Relaxed structures from a DFT study of the reaction SiH3N(CH3)2* → SiH2N(CH3)2* + H* on Si-terminated C54-TiSi2(111) precovered with 10.3 Cl per nm²

They can include metastable forms and reference structures, such as a clean host or a free molecule. Learned potentials proposed many of the starting structures, and made any amorphous part.

A slab (Cl14Si48Ti24), relaxed in rev-vdW-DF2 with the first 30 atoms held:
86
Lattice="11.8869 0 0 -3.2621 11.4608 0 0 0 25" pbc="T T F"
Si 0.07 2.651 6
Si 6.014 2.651 6
Si 2.945 6.471 6
Si 8.889 6.471 6
Si -0.123 10.292 6
Si 5.82 10.292 6
Si 3.042 1.896 6.934
Si 8.986 1.896 6.934
Si -0.026 5.716 6.934
Si 5.917 5.716 6.934
Si 2.849 9.536 6.934
Si 8.792 9.536 6.934
Ti 5.072 0.384 7.256
Ti 11.016 0.384 7.256
Ti 2.004 4.204 7.256
Ti 7.947 4.204 7.256
Ti -1.065 8.024 7.256
Ti 4.879 8.024 7.256
Ti -0.968 3.448 8.19
Ti 4.975 3.448 8.19
Ti 1.907 7.269 8.19
Ti 7.85 7.269 8.19
Ti -1.162 11.089 8.19
Ti 4.782 11.089 8.19
Si 1.062 1.936 8.512
Si 7.005 1.936 8.512
Si 3.937 5.757 8.512
Si 9.88 5.757 8.512
Si 0.868 9.577 8.512
Si 6.812 9.577 8.512
Si 3.958 1.223 9.449
Si 9.947 1.211 9.434
Si 0.942 5.039 9.401
Si 6.895 5.016 9.447
Si -2.144 8.831 9.414
Si 3.798 8.85 9.437
Si 2.884 3.507 9.732
Si 8.89 3.459 9.713
Si 5.789 7.242 9.665
Si -0.175 7.261 9.661
Si 2.673 11.14 9.68
Si 8.623 11.09 9.675
Si 0.002 2.698 10.499
Si -0.273 10.298 10.536
Si 8.819 6.48 10.643
Si 6.043 2.763 10.707
Si 2.85 6.56 10.729
Si 5.778 10.32 10.676
Ti 7.713 8.735 10.936
Ti -1.04 4.978 11.013
Ti 1.738 8.847 11.04
Ti 1.992 1.114 11.124
Ti 7.998 1.158 11.118
Ti 4.844 5.045 11.057
Ti 4.802 8.09 11.8
Ti 10.909 0.369 11.945
Ti 7.916 4.192 11.941
Ti -1.25 7.949 11.876
Si 3.667 10.347 11.888
Ti 4.846 0.277 12.03
Si 6.831 6.387 12.016
Si -2.311 10.21 12.046
Si 4.023 2.724 12.07
Si 9.899 2.736 12.14
Ti 2.026 4.237 12.133
Si 0.799 6.519 12.08
Si 0.28 2.536 12.833
Si 6.814 1.643 13.214
Si 0.298 9.476 13.151
Si 9.613 5.509 13.333
Cl 6.822 8.209 13.294
Cl 2.808 0.301 13.422
Si 4.441 5.84 13.385
Si 9.01 0.604 13.695
Cl 3.5 7.776 13.851
Cl 1.332 5.67 14.067
Cl 9.675 7.566 14.115
Cl 8.55 10.805 14.056
Cl 3.306 3.186 14.209
Cl 6.926 3.493 14.216
Cl 5.622 0.516 14.587
Cl 5.102 10.326 14.715
Cl 10.326 4.762 15.163
Cl 0.649 9.222 15.2
Cl 5.261 5.785 15.32
Cl 9.533 1.69 15.403
